At the harmonic transition-state theory on rev-vdW-DF2 level, the reaction AlH3(N(CH3)3)* → AlH2(N(CH3)3)* + H* on Mo(110) precovered with 2.3 acac per nm² (1.75 nm² cell, acac: acetylacetonate) (remark: this method missed its lab check on clean surfaces' barriers; it may split as it lands; the layer has a lower arrangement that the search missed; may be too fast, as any rise to the separated fragments isn't counted) shows a log₁₀ of the forward rate constant k_f (s⁻¹) at 200 °C of 13.0, a log₁₀ of the forward rate constant k_f (s⁻¹) at 300 °C of 13.1 and a log₁₀ of the forward rate constant k_f (s⁻¹) at 400 °C of 13.1.
According to r²SCAN, an O atom (bonded to 1 In, 2 Ga and 1 Zn; 3.74 Å from the defect) at interstitial H (charge +1; as a hydroxyl; nearest metals Ga at 2.5 Å, In at 2.6 Å, In at 2.6 Å, In at 2.8 Å and Zn at 3.2 Å) in amorphous In-Ga-Zn oxide (In:Ga:Zn = 2:3:1) (remark: such values missed their lab check; a learned potential made the glass; includes a lasting rearrangement of the glass) has a ¹⁷O quadrupolar coupling constant C_Q of -1.42 MHz and a quadrupolar asymmetry of 0.26.
According to ωB97M-V//ωB97X-D3(BJ), the gas-phase protolysis Ir(acac)(CO)2 + CH3SH → Ir(CH3S)(CO)2 + Hacac (Hacac: acetylacetone (enol), acac: acetylacetonate) (remark: this method missed its lab check on activation energies; the saddle lies below the separated products; part of the path wasn't followed, so the barrier may be higher) has a ΔH‡(298 K) relative to separated reactants on the singlet surface of 29.9 kJ mol⁻¹.
According to ωB97M-V/SMD//B3LYP-D4, the second transition state in the aqueous cleavage of the Si-Si bond of Si(OH)F-Si on an edge of a ten-atom cage cut from silicon and capped with H, as on a (100) face (a cluster model of silicon) by F⁻ with NH4⁺ (3 further explicit waters, etchant at 1 mol/L, its parts already together, associative path; at this point: Si-Si breaks) has a Si-Si WBO (bond to leaving group) of 0.10, an IAO charge on the central Si atom of 1.61 e and a charge of the departing Si atom in the intrinsic atomic orbital basis of -0.42 e.
At the r2SCAN+rVV10 level, a single Pb adatom on Au(111) (remark: this method missed its lab check on metal adatoms) shows an adsorption energy relative to the free atom (negative = bound) of -3.487 eV.
At the r2SCAN + harmonic transition-state theory level, O migration by the interstitial mechanism in Re [P63/mmc] (in the fastest direction, along [001]) (remark: this method missed its lab check on diffusivities; reaching this path from the most stable site may cost more) shows a log₁₀[D(100 °C)/(m² s⁻¹)] of -23.0, a log₁₀[D(400 °C)/(m² s⁻¹)] of -15.6, a log₁₀[D(800 °C)/(m² s⁻¹)] of -12.2, an Arrhenius activation energy E_a of diffusion at 400 °C of 1.23 eV and a log₁₀[D₀/(m² s⁻¹)] at 400 °C of -6.4.
At the transition-state theory on RPBE//r2SCAN+rVV10 level, the reaction O-WCl3(OH)* + H2O → O-WCl2(OH)2* + HCl (co-reactant's ligand exchange; following O-H* + WCl5 → O-WCl4* + HCl and then O-WCl4* + H2O → O-WCl3(OH)* + HCl; the grafted W is bonded to one O and one OH of the surface) on OH-terminated α-cristobalite SiO2(101), 4.9 single SiOH/nm² (1.63 nm² cell) (remark: r2SCAN+rVV10 missed its lab check on barriers; a higher saddle may lie on the way; a lower path may exist) shows a log rate (base 10, s⁻¹ per free site) with the gas at 1 Torr as the initial state, at 300 °C of 2.1, a log rate (base 10, s⁻¹ per free site) with the gas at 1 Torr as the initial state, at 400 °C of 2.1, a log10(k/s⁻¹) from the adsorbed state at 100 °C of 2.5, a log10(k/s⁻¹) from the adsorbed state at 200 °C of 4.6, a log10(k/s⁻¹) from the adsorbed state at 300 °C of 5.9 and a log10(k/s⁻¹) from the adsorbed state at 400 °C of 6.9.
At the r2SCAN+rVV10 level, a 3-atom Mn cluster on bare GaAs(110) (remark: this method missed its lab check; reactions weren't searched for, so a lower one may exist) shows a ΔE (surface-bond-breaking vs lowest-energy intact configuration) of -0.63 eV.
At the transition-state theory with Eckart tunneling on r2SCAN-D4//ωB97X-D3(BJ) level, the gas-phase ligand exchange TiHCpCl2 + SiH4 → TiH2CpCl + SiH3Cl (remark: not checked against measurements) shows a decadic logarithm of the reaction rate constant in cm³ per molecule per second at 100 °C in the high-pressure limit of -26.1, a decadic logarithm of the reaction rate constant in cm³ per molecule per second at 200 °C in the high-pressure limit of -23.5, a decadic logarithm of the reaction rate constant in cm³ per molecule per second at 300 °C in the high-pressure limit of -21.8 and a decadic logarithm of the reaction rate constant in cm³ per molecule per second at 400 °C in the high-pressure limit of -20.5.
According to DD-PBE0 on HSE06 geometries, an Ir substitutional on Zr (Ir_Zr) in baddeleyite (ZrO2) (charge -2, spin 1/2, about C1 symmetry) (remark: this charge is never the stable one) has a total spin population on the Ir atoms of 0.82 electrons, a total spin population on the O atoms of 0.18 electrons and a total spin population on the Zr atoms of 0.00 electrons.
According to HSE, a Rh substitutional on Ti (Rh_Ti) in rhombohedral BaTiO3 [R3m] (remark: this charge state isn't settled) has a nearest-neighbour Rh–O distance, charge state +5 of 1.81 angstrom and an off-centre displacement of the Rh atom at charge +5 of 0.08 angstrom.
According to rev-vdW-DF2, an ordered monolayer of the sulfonic acid C6H6O3S (R-SO3H → RSO3* + ½ H2, R = phenyl) on bare Al(111) (4.84 molecules per nm², 2 per cell) (remark: this kind of calculation missed its lab check; such changes were mostly too negative; a thicker slab binds a little more weakly) has a WF shift vs. uncoated substrate of -2.00 eV.
At the PBEsol ΔSCF on r2SCAN+rVV10 geometries level, a Si atom (bonded to 3 C and Cl) of intact adsorbed SiMe3Cl on clean β-Ga2O3(010) surface (coverage 0.73 per nm²) (remark: its lab check passed, but had no case like this; the surface is metastable, as it has a lower form; at best metastable, as a reacted form is lower) shows a Si 2p3/2 core-level binding energy (CLBE, from the surface's pre-adsorption vacuum level, aligned to one measured peak) of 107.59 eV.
At the r²SCAN level, an In atom (with a share of the trapped electrons; neighbours O at 2.08, 2.12 and 2.13 Å; nearest metal Ga at 2.65 Å; 2.03 Å from the defect) at an O vacancy holding one H (charge -1; as H on metal; the missing O was bonded to 1 In, 1 Ga and 1 Zn; nearest metals Ga at 1.5 Å, Zn at 1.9 Å, In at 2.0 Å, Zn at 3.4 Å and Zn at 3.7 Å) in amorphous indium gallium zinc oxide with an atomic ratio of In:Ga:Zn = 2:1:2 (remark: not checked against measurements; a learned potential made the glass; it may ionize in a larger cell; metals trap two of the electrons, and in HSE06 such forms are almost never as stable as charge +1; without the cell's charged background, about 0.2 eV higher per unit of positive charge; with the core hole its sign may differ) shows an initial-state In 1s binding energy relative to the average for indium in the defect-free film of -0.28 eV and a change in the atom's initial-state In 1s binding energy on introducing the defect of -0.02 eV.
According to r²SCAN, Ce-doped polar orthorhombic Hf0.5Zr0.5O2 (Pca2₁) with Ce on 12.5% of cation sites (clamped to the polar phase's (111) plane at -2% biaxial strain, in its own lowest orientation, one quasi-random Hf14Zr14Ce4O64 cell) (remark: not checked against measurements) has a shortest lattice parameter of the pseudocubic cell of 5.086 angstrom, an intermediate pseudocubic lattice parameter of 5.112 angstrom and a longest pseudocubic lattice constant of 5.253 angstrom.
According to RPBE, lattice diffusion of Cu in Ir (remark: the same calculation in r2SCAN missed its lab check) has an activation energy of diffusion, E_a, with any defect formation energy included of 3.81 eV.
At the rev-vdW-DF2 level, SiH4 adsorbed on Ni/Si-terminated NiSi(111) precovered with 1.9 dmap per nm² (1.54 nm² cell, dmap: 1-dimethylamino-2-propoxide) (remark: this method missed its lab check on clean surfaces; an adsorbed state may be short-lived; the layer has a lower arrangement that the search missed) shows an adsorbate binding energy (negative = attractive) of -0.41 eV.
According to PBEsol on HSE06 geometries, a Hg substitutional on Ge (Hg_Ge) in argutite (GeO2) (charge +1, spin 1/2, about D2h symmetry, nucleus: Ge with 6 O at 1.86 to 1.94 Å, 3.49 Å from the atom with the most spin, mean of 4 alike) (remark: the isotropic part lacks core polarization) has a ⁷³Ge Fermi contact hyperfine interaction of 0.20 MHz and a ⁷³Ge dipolar hyperfine constant T (A∥ = a_iso + 2T) of -0.06 MHz.
According to HSE, interstitial Si near the interface of HfO2/SiO2 on Si(001) (2.6 Å into the amorphous SiO2 from interface 1, the upper (001) face of Si against SiO2, bonded to 2 O at charge +2, bonded to 1 O + 2 Si at charge -2) (remark: one site in one model; its depth differs with its charge) has a total spin magnetization in charge state +2 of 0.00 μ_B, a nearest-neighbor distance of the Si atom, to O, charge state +2 of 1.796 angstrom and an IAO partial charge on Si (charge state +2) of 0.88 e.
According to r2SCAN with semicore states, an In atom (bonded to 6 O at 2.04 to 2.33 Å) in amorphous In-Ga-Zn oxide (In:Ga:Zn = 3:1:1) (defect-free, quenched sample 5) (remark: such values missed their lab check, which had only other elements; a learned potential made the glass) has a C_Q (e²qQ/h) of ¹¹⁵In of 214 MHz.
According to harmonic transition-state theory on RPBE//rev-vdW-DF2, the reaction HCOOH* → CHOH* + O* on Rh(111) precovered with 1.3 hfac per nm² (1.57 nm² cell, hfac: hexafluoroacetylacetonate) (remark: the barrier may be too high, as the path starts above the reactants' lowest state) has a log₁₀ of the forward rate constant k_f (s⁻¹) at 200 °C of -0.7, a log₁₀ of the forward rate constant k_f (s⁻¹) at 300 °C of 1.5, a log₁₀ of the forward rate constant k_f (s⁻¹) at 400 °C of 3.1 and a 300 °C reverse rate constant per site at unit coverages, log10(k/s⁻¹) of 7.1.
According to HSE06 on r2SCAN geometries, an O atom (bonded to 2 In and 1 Ga; to 3 In and 1 Ga without the defect; 2.62 Å from the defect) at two interstitial H from a split H2 (charge 0; as one H on metal and a hydroxyl; the metals nearest to either H are In at 1.8 Å, In at 2.6 Å, In at 2.6 Å, In at 2.6 Å and In at 2.7 Å) in amorphous indium gallium zinc oxide with an atomic ratio of In:Ga:Zn = 4:1:1 (remark: such values missed their lab check; a learned potential made the glass) has a ¹⁷O quadrupolar coupling constant C_Q of 4.03 MHz.
According to r2SCAN + Boltzmann transport, CaNiIn4 [Cmcm] (remark: this method missed its lab check) has an electron mean free path λ along a at 295 K, from the ρλ product and the phonon-limited resistivity of 12.9 nm, a b-axis electron mean free path at 295 K, ρλ/ρ_ph of 10.4 nm, an EMFP at 295 K, ∥ c (ρλ product / phonon-limited resistivity) of 11.0 nm, a current-weighted electron mean free path along the a axis at 295 K of 13.6 nm, a current-weighted electron MFP along b at 295 K of 11.2 nm and a current-weighted average electronic mean free path in the c direction at 295 K of 12.1 nm.
At the rev-vdW-DF2 on r2SCAN+rVV10 geometries level, the reaction La-O + NH3 → La-NH2 + H-O of one molecule with one La-O bond in amorphous phase of La2O3 (at one 2.46 Å bond picked as typical, with the attacked La bonded to 7 O, and the leaving O to 4 La at angles of 104°, 106° and 135° to the bond) (remark: barely checked against measurements; a learned potential made the glass; other bonds change too; probably about 0.2 eV too low, to judge by coupled cluster on molecules; the search is unsure in glasses with a metal; the attacked bond doesn't fully break; includes a lasting rearrangement of the glass) shows an E_TS (vs. free gas + empty glass) of 0.87 eV.